Simulation summary

* Sr3WO6 in P2_1/c, substitutional fluorine impurity at the oxygen site, 4e Wyckoff site, (x, y, z) = (0.27, 0.74, 0.44): r2SCAN with HSE06 band edges (remark: further charges may be stable) unpaired-electron count n_unp at a net charge of +1 0.00, unpaired-electron count n_unp at a net charge of 0 1
* ordered SrSe0.75S0.25 in R-3m, substitutional chromium impurity at the strontium site, multiplicity 6, Wyckoff letter c, fractional position 0, 0, 0.13: r2SCAN+rVV10 with HSE06 band edges unpaired-electron count n_unp at a net charge of +1 3, unpaired-electron count n_unp at a net charge of 0 4, unpaired-electron count n_unp at a net charge of -1 5
* MgGaF5 in C2221, Sn on Ga's site: r2SCAN with HSE06 band edges unpaired-electron count n_unp at a net charge of +1 0.00, unpaired-electron count n_unp at a net charge of 0 1, unpaired-electron count n_unp at a net charge of -1 0.00
* 1:2 ordered perovskite Ba3MgNb2O9, oxygen vacancy, Wyckoff 6i, at 0.17 0.83 0.67 in direct coordinates: r2SCAN with HSE06 band edges (remark: further charges may be stable) unpaired-electron count n_unp at a net charge of +2 0.00, unpaired-electron count n_unp at a net charge of +1 1, unpaired-electron count n_unp at a net charge of 0 0.00
* Cu2Al2TeS3 in C2, antisite copper on the aluminum sublattice: r2SCAN with HSE06 band edges (remark: further charges may be stable) unpaired-electron count n_unp at a net charge of 0 2, unpaired-electron count n_unp at a net charge of -1 1, unpaired-electron count n_unp at a net charge of -2 0.00
* Ba2ZnSi2O7 in C2/c, substitutional lanthanum impurity at the barium site: r2SCAN with HSE06 band edges (remark: further charges may be stable) unpaired-electron count n_unp at a net charge of +1 0.00, unpaired-electron count n_unp at a net charge of 0 1
* Ba2ZnSb2 in Ibam, antisite zinc on the antimony sublattice: r2SCAN+rVV10 with HSE06 band edges unpaired-electron count n_unp at a net charge of +2 1, unpaired-electron count n_unp at a net charge of 0 1, unpaired-electron count n_unp at a net charge of -1 0.00
* ilmenite-type MgGeO3, substitutional antimony impurity at the germanium site: r2SCAN with HSE06 band edges unpaired-electron count n_unp at a net charge of +1 0.00, unpaired-electron count n_unp at a net charge of 0 1, unpaired-electron count n_unp at a net charge of -1 0.00
* 2H-MoS2, substitutional arsenic impurity at the molybdenum site: r2SCAN+rVV10 with HSE06 band edges unpaired-electron count n_unp at a net charge of 0 1, unpaired-electron count n_unp at a net charge of -1 0.00, unpaired-electron count n_unp at a net charge of -2 1
* rhombohedral beta-CuSCN, substitutional arsenic impurity at the sulfur site: r2SCAN with HSE06 band edges unpaired-electron count n_unp at a net charge of 0 1, unpaired-electron count n_unp at a net charge of -1 0.00
* Mg2SiO4 in Cmc2_1, substitutional lithium impurity at the magnesium site, Wyckoff position 4a (0, 0.36, 0.17): r2SCAN with HSE06 band edges (remark: further charges may be stable) unpaired-electron count n_unp at a net charge of 0 1, unpaired-electron count n_unp at a net charge of -1 0.00
* CaMgSe2 in R-3m, Se vacancy: r2SCAN with HSE06 band edges (remark: further charges may be stable) unpaired-electron count n_unp at a net charge of +2 0.00, unpaired-electron count n_unp at a net charge of +1 1, unpaired-electron count n_unp at a net charge of 0 0.00
* YMgInS4 in Imma, substitutional calcium impurity at the yttrium site: r2SCAN with HSE06 band edges (remark: further charges may be stable) unpaired-electron count n_unp at a net charge of 0 1, unpaired-electron count n_unp at a net charge of -1 0.00
* brannerite-type ZnV2O6, substitutional lithium impurity at the zinc site: r2SCAN with HSE06 band edges unpaired-electron count n_unp at a net charge of +3 2, unpaired-electron count n_unp at a net charge of -1 0.00
* AsP5 in Cm, substitutional selenium impurity at the phosphorus site, Wyckoff position 2a (0.26, 0, 0.14): r2SCAN+rVV10 with HSE06 band edges unpaired-electron count n_unp at a net charge of +1 0.00, unpaired-electron count n_unp at a net charge of 0 1, unpaired-electron count n_unp at a net charge of -1 0.00
* Zn3O(SO4)2 in P2_1/m, copper in an interstitial position: r2SCAN with HSE06 band edges unpaired-electron count n_unp at a net charge of +2 1, unpaired-electron count n_unp at a net charge of +1 0.00, unpaired-electron count n_unp at a net charge of -1 0.00
* PbFCl-type NdOCl, chlorine vacancy: r2SCAN with HSE06 band edges (remark: further charges may be stable) unpaired-electron count n_unp at a net charge of +1 0.00, unpaired-electron count n_unp at a net charge of 0 1, unpaired-electron count n_unp at a net charge of -1 0.00
* Cu2AlBSe4 in I-4, Al vacancy: r2SCAN with HSE06 band edges (remark: further charges may be stable) unpaired-electron count n_unp at a net charge of -1 2, unpaired-electron count n_unp at a net charge of -2 1, unpaired-electron count n_unp at a net charge of -3 0.00
* Ruddlesden-Popper Ba2ZrO4 in I4/mmm, Ba vacancy: r2SCAN with HSE06 band edges (remark: further charges may be stable) unpaired-electron count n_unp at a net charge of +2 0.00, unpaired-electron count n_unp at a net charge of -1 1, unpaired-electron count n_unp at a net charge of -2 0.00
* ordered Mg0.25Hg0.75Se in P-43m, antisite selenium on the mercury sublattice: r2SCAN+rVV10 with HSE06 band edges unpaired-electron count n_unp at a net charge of +2 0.00, unpaired-electron count n_unp at a net charge of +1 1, unpaired-electron count n_unp at a net charge of 0 0.00
* wurtzite ZnO in P63mc, interstitial C: r2SCAN with HSE06 band edges (remark: further charges may be stable) unpaired-electron count n_unp at a net charge of +4 0.00, unpaired-electron count n_unp at a net charge of +2 0.00, unpaired-electron count n_unp at a net charge of +1 1
* Sr6ZrO8 in Fm-3m, substitutional lanthanum impurity at the strontium site: r2SCAN with HSE06 band edges (remark: further charges may be stable) unpaired-electron count n_unp at a net charge of +1 0.00, unpaired-electron count n_unp at a net charge of 0 1
* Ag2VO2(AsO4) in P-1, Sr on Ag's site, site 2i at 0.31 0.6 0.65: r2SCAN with HSE06 band edges (remark: further charges may be stable) unpaired-electron count n_unp at a net charge of +1 0.00, unpaired-electron count n_unp at a net charge of 0 1
* SrLaGaO4 in I4mm, substitutional magnesium impurity at the lanthanum site: r2SCAN with HSE06 band edges (remark: further charges may be stable) unpaired-electron count n_unp at a net charge of 0 1, unpaired-electron count n_unp at a net charge of -1 0.00
* Ba2SrAs4 in Fdd2, substitutional selenium impurity at the arsenic site, 16b (0.09, 0.33, 1.0): r2SCAN+rVV10 with HSE06 band edges unpaired-electron count n_unp at a net charge of +1 0.00, unpaired-electron count n_unp at a net charge of 0 1, unpaired-electron count n_unp at a net charge of -1 0.00
* BaAuSF in Cmme, La on Ba's site: r2SCAN with HSE06 band edges (remark: further charges may be stable) unpaired-electron count n_unp at a net charge of +1 0.00, unpaired-electron count n_unp at a net charge of 0 1
* BaAu2O4 in I4_1/a, substitutional chlorine impurity at the oxygen site: r2SCAN with HSE06 band edges (remark: further charges may be stable) unpaired-electron count n_unp at a net charge of +1 0.00, unpaired-electron count n_unp at a net charge of 0 1
* Cd2BeO3 in Cmc2_1, substitutional nitrogen impurity at the oxygen site, 8b (0.14, 0.19, 0.55): r2SCAN with HSE06 band edges unpaired-electron count n_unp at a net charge of +1 2, unpaired-electron count n_unp at a net charge of 0 1, unpaired-electron count n_unp at a net charge of -1 0.00
* Al4TiO8 in C2/m, substitutional silicon impurity at the aluminum site, Wyckoff 4i, at 0.46 0 0.29 in direct coordinates: r2SCAN with HSE06 band edges (remark: further charges may be stable; Its formation energy is below zero at every Fermi level, so either the crystal takes up this defect in bulk, or a competing phase that would limit it isn't listed) unpaired-electron count n_unp at a net charge of +1 0.00, unpaired-electron count n_unp at a net charge of 0 1
* BaGa2Ge2O8 in P2_1/c, hydrogen in an interstitial position: r2SCAN with HSE06 band edges unpaired-electron count n_unp at a net charge of +1 0.00, unpaired-electron count n_unp at a net charge of 0 1, unpaired-electron count n_unp at a net charge of -1 0.00
* MgGeN2 in I-42d, substitutional aluminum impurity at the germanium site: r2SCAN with HSE06 band edges (remark: further charges may be stable) unpaired-electron count n_unp at a net charge of 0 1, unpaired-electron count n_unp at a net charge of -1 0.00
* ordered MgTe0.5Se0.5 in Cm, substitutional nitrogen impurity at the tellurium site, Wyckoff position 2a (0.67, 0, 0.53): r2SCAN+rVV10 with HSE06 band edges (remark: further charges may be stable) unpaired-electron count n_unp at a net charge of 0 1, unpaired-electron count n_unp at a net charge of -1 0.00